DFT results

[binary-encounter-Bethe (BEB) theory on Hartree-Fock orbitals with an ωB97M-V threshold] gaseous InFBr2, name: dibromofluoroindium (remark: not checked against measurements): peak electron-impact TICS = 11.5 Å², electron energy E_max at peak ionization cross section = 75 eV
[ωB97X-D3(BJ)] gaseous GeEt3Cl⁻, doublet, anion of: chlorotriethylgermane (remark: the ion is at best metastable): ZPVE = 5.336 eV
[r2SCAN+rVV10] Ti(OMe)4 adsorbed on bare cubic TaN(100), distorted, non-dissociative adsorption, θ = 0.65 nm⁻² (remark: the thin slab distorts; the surface is metastable, as it has a lower form): Q_Bader(adsorbate), net = -0.91 e, ΔΦ = -0.71 eV
[binary-encounter-Bethe (BEB) theory on Hartree-Fock orbitals with an ωB97M-V threshold] gaseous TaEtCl4, name: tetrachloro(ethyl)tantalum (remark: not checked against measurements; Hartree-Fock's electronic state may differ from DFT's): electron-impact total ionization cross section (TICS) at 100 eV = 20.2 Å², electron-impact total ionization cross section (TICS) at 200 eV = 15.9 Å², electron-impact total ionization cross section (TICS) at 500 eV = 9.24 Å², electron-impact total ionization cross section (TICS) at 1000 eV = 5.58 Å²
[r2SCAN-D4//ωB97X-D3(BJ)] gas-phase dissociative ionization e⁻ + ZnH(SMe) → Zn(SMe)⁺ + H + 2 e⁻ (remark: not checked against measurements): 0 K thermochemical threshold energy = 11.15 eV
[PBEsol ΔSCF on r2SCAN+rVV10 geometries] pristine (101) facet of anatase TiO2, surface O atom (bonded to Ti, and to Mo of the adsorbate; 1.1 Å above the adsorbate-free surface's top heavy atom) beside the adsorbed product of the step MoO2Cl* → MoO2* + Cl* (earlier: MoO2Cl2 dissociates at its bond to Cl), 0.86 nm⁻² coverage (remark: its lab check passed, but had no case like this; the product may have lower forms): E_B(O 1s) (adsorbate-free surface E_vac = 0, calibrated to one experimental line) = 535.95 eV, XPS chemical shift of O 1s from the substrate component = 0.28 eV
[optB88-vdW//rev-vdW-DF2] an adlayer of Cp on Si-terminated CoSi2(111), 1.49 nm² cell (remark: not checked against measurements): adlayer formation energy per adsorbate at 0.7/nm², with gaseous CH4 and H2 as reference states = 5.44 eV, adlayer formation energy per adsorbate at 1.3/nm², with gaseous CH4 and H2 as reference states = 5.49 eV, adlayer formation energy per adsorbate at 2.0/nm², with gaseous CH4 and H2 as reference states = 5.50 eV, adlayer formation energy per adsorbate at 2.7/nm², with gaseous CH4 and H2 as reference states = 5.54 eV, adlayer formation energy per adsorbate at 4.0/nm², with gaseous CH4 and H2 as reference states = 5.77 eV, adlayer formation energy per adsorbate at 4.7/nm², with gaseous CH4 and H2 as reference states = 5.86 eV
[r2SCAN ΔSCF] amorphous In-Zn oxide (In:Zn = 1:2), metal with a share of the trapped electrons at an O vacancy holding one H (charge -1; with two electrons trapped on metals) (remark: not checked against measurements; a learned potential made the glass; most sites may ionize in a larger cell; most sites are probably less stable than at charge +1): 1σ spread of the In 3d core-level binding-energy shift over 7 sites where that atom is In = 0.21 eV
[transition-state theory on HSE06-D3(BJ)//r2SCAN+rVV10] a-Al2O3 with an OH site density of 7.2 sites/nm², reaction MoCl5 → MoCl4* + Cl* at a full inhibitor layer of butylsilane (bound by SiH3(nBu) + H* → SiC4H11* + H2; 2.7 per nm²), less one molecule per cell,, supercell area 1.11 nm², p_gas = 10 Pa (remark: not checked against measurements; from a constrained structure, not a true saddle; in the adsorbed product the ligand only bridges to the surface; one patch of a glass that a learned potential made; the constraint may raise the top; the product can fall back, so it assumes a further step that takes 1 s; the slab has a lower form; with estimated vibrations): lg(r_net / s⁻¹) per site, competing pathways excluded, T = 250 °C = -3.0, lg(r_net / s⁻¹) per site, competing pathways excluded, T = 400 °C = -5.4, lg(r_net / s⁻¹) per site, competing pathways excluded, T = 550 °C = -6.9
[r2SCAN on r2SCAN+rVV10 geometries] InGaZnO4 (amorphous, 6.9 surface OH per nm²), Si atom (in a molecule with no bond to the surface; bonded to N and 3 C) of intact adsorbed SiMe3(NMe2), 0.86 nm⁻² coverage (remark: one small patch, and a learned potential made the glass; the surface is metastable, as it has a lower form): initial-state Bader charge of Si (no core hole) = 2.85 e, net Bader charge of the core-ionized silicon atom, core-hole charge included = 2.10 e, increase in the adsorbate's Bader electron population with the core hole (an overestimate of the charge transfer) = 0.09
[DD-r2SCAN + one-dimensional multiphonon theory with HSE06 coupling] 4H-SiC [P63mc], C on Si's site next to interstitial H, on the quasi-cubic site of Si, net spin 1 μB at charge 0 and 0 μB at charge -1 (remark: such values missed their lab check badly, and real capture can be far faster): electron capture cross-section σ_n at room temperature via direct multiphonon emission, defect charge q = 0 before capture = 1.3e-14 cm²
[DFT (LDA)] antipolar o-ZrO2 (Pbca) with 6.25% Y cation substitution compensated by 1.56% vacancies on the O sublattice, in-plane lattice fixed to the polar phase's (001) plane at 0% biaxial strain, most stable orientation of this phase, one Zr30Y2O63 special quasirandom structure (remark: not checked against measurements): ΔE relative to the polar Pca2_1 film = -7.4 meV per formula unit
[LAK + Boltzmann transport with a constant mean free path] tetragonal Lu2MgGe2 [P4/mbm], relaxed using the r2SCAN functional (remark: not checked against measurements): orbital magnetoresistance with the field perpendicular to the current (three-axis average, field × mean free path = 100 T nm) = 2.2 %, orbital magnetoresistance with the field perpendicular to the current (three-axis average, field × mean free path = 1000 T nm) = 62 %, longitudinal Lorentz-force magnetoresistance Δρ/ρ_0 (three-axis mean, B × mean free path = 100 T nm) = 1.1 %, longitudinal Lorentz-force magnetoresistance Δρ/ρ_0 (three-axis mean, B × mean free path = 1000 T nm) = 19 %
[rev-vdW-DF2] *BH3 → *BH2 + *H over Rh(211): transition-state B–H bond length for the bond being broken = 2.03 Å, magnitude of the imaginary frequency at the transition state in the rigid-slab approximation = 312 1/cm, net adsorbate charge at the transition state from Bader analysis = 0.02 e, zero-point vibrational energy correction to the forward reaction barrier = -0.07 eV
[HISS] N_O in amorphous Ga-Zn oxide (Ga:Zn = 1:1), where the host O had one 1.79 Å bond to Ga and two bonds to Zn of 1.90 and 1.95 Å (remark: a learned potential made the glass; not checked against measurements, and a related check on crystals missed; a single hole may be bound too weakly; one site in one model): acceptor level (0/-) below E_c = 1.29 eV, acceptor level (0/-) above E_v = 2.47 eV
[scalar-relativistic CCSD(T)] isolated system of one neutral palladium atom and one neutral antimony atom, lowest state found, referenced to the free atoms (remark: not checked against measurements): pair interaction energy at an interatomic distance of 0.9 Å = 411.2 eV, pair interaction energy at an interatomic distance of 1 Å = 265.2 eV, pair interaction energy at an interatomic distance of 1.1 Å = 173.0 eV, pair interaction energy at an interatomic distance of 1.2 Å = 111.3 eV, pair interaction energy at an interatomic distance of 1.3 Å = 70.34 eV, pair interaction energy at an interatomic distance of 1.4 Å = 44.17 eV
[harmonic transition-state theory on r2SCAN+rVV10//rev-vdW-DF2] the reaction AlH2(CH2CHCH2)* → AlH2* + CH2CHCH2* on Al/Co-terminated CoAl(110) (remark: the same calculation in rev-vdW-DF2 missed its lab check on barriers; the slab's lower magnetic state isn't used): base-10 logarithm of the forward reaction rate constant in s⁻¹ at 200 °C = 5.2, base-10 logarithm of the forward reaction rate constant in s⁻¹ at 300 °C = 6.2, base-10 logarithm of the forward reaction rate constant in s⁻¹ at 400 °C = 6.8, log10 k_b (s⁻¹ per site, unit coverages) at 300 °C = 5.4, log10 of the reactive uptake coefficient per gas-surface collision at T = 300 °C = 0.0
[B3LYP-D4/C-PCM] second intermediate in the aqueous cleavage of the Si-N bond of SiH2(NH2)-NHSiH3 (a cluster model of hydrogen-rich nitride or polysilazane) by HF, 3 further explicit waters, etchant at 1 mol/L, associative path; at this point: adduct: interatomic distance r(Si-N) for the bond to the departing group = 2.046 Å
[rev-vdW-DF2//r2SCAN+rVV10] Hf(NEtMe)4 adsorbed on Si(100)-(2×1), with one OH and one H on each dimer, and every OH on the same side of the row, non-dissociative adsorption, θ = 0.42 nm⁻² (remark: not checked against measurements; at best metastable, as a reacted form is lower in r2SCAN+rVV10): E_ads (negative for stable adsorption) = -0.94 eV
[r2SCAN+rVV10] hydroxylated monoclinic HfO2(-111) with 2.3×10¹⁴ cm⁻² terminal and 2.3×10¹⁴ cm⁻² bridging OH groups, reaction O-H* + (O)2Hf(NEtMe)2* → (O)3Hf(NEtMe)* + HNEtMe (later ligand exchange; following O-H* + Hf(NEtMe)4 → O-Hf(NEtMe)3* + HNEtMe and then O-H* + O-Hf(NEtMe)3* → (O)2Hf(NEtMe)2* + HNEtMe; the grafted Hf is bonded to three O of the surface), surface supercell of 1.31 nm² (remark: this method missed its lab check on barriers; a lower path may exist): E_act = 1.18 eV, reverse reaction barrier relative to the adsorbed product state = 0.47 eV, ΔE‡_overall, largest rise from any state to a subsequent one, desorption step included = 2.48 eV
[HISS] hydrogen interstitial (H_i) in a-In-Ga-Zn-O with In:Ga:Zn = 4:1:1, electron chemical potential at the CBM, ½H2 as the reservoir (remark: a learned potential made the glass; not checked against measurements; some of its traps are shallow in r2SCAN, and may ionise in a larger cell): SD of E_form over sites (charge state -1) = 0.41 eV
[LAK on r2SCAN geometries] amorphous multicomponent oxide with In, Ga and Zn cations in a mole ratio of 2:1:1, O atom (bonded to 3 In; 3.33 Å from the defect) at interstitial H (charge -1; as H on metal; nearest metals Ga at 1.5 Å, In at 2.3 Å, In at 2.9 Å, In at 3.1 Å and In at 3.3 Å) (remark: such values missed their lab check; a learned potential made the glass; usually not the lowest form at this charge; includes a lasting rearrangement of the glass): ¹⁷O NMR quadrupolar coupling parameter C_Q = 3.34 MHz
[r2SCAN-D4//ωB97X-D3(BJ)] gas-phase dissociative ionization e⁻ + Fe(CO)3(NMe3) → Fe(CO)3⁺ + NMe3 + 2 e⁻ (remark: not checked against measurements): 0 K thermochemical threshold energy = 9.33 eV
[ωB97M-V//ωB97X-D3(BJ)] the gas-phase dissociation HfCpMe3 → HfCpMe2 + CH3 (remark: not checked against measurements): 0 K bond dissociation energy = 3.42 eV